| Crystal | Symmetry | Theory | Average volume per atom [A^3/atom] |
|---|---|---|---|
| hexagonal Ta2Fe3Co | P63/mmc, #194 | EAM (force field) | 13.0 |
| tetragonal Zr2NbSi2 | P4/mbm, #127 | LDA | 16.9 |
| monoclinic Ag3Zn3Ga2 | C2/m, #12 | PBEsol | 15.8 |
| hexagonal Ti2Si | P63/mmc, #194 | r2SCAN+rVV10 | 14.9 |